DFT results

Calculations on the lithium bismuth chloride LiBiCl4 in No. 12 with PBE+D3(BJ) yield an effective mass of electrons of 0.79 m₀.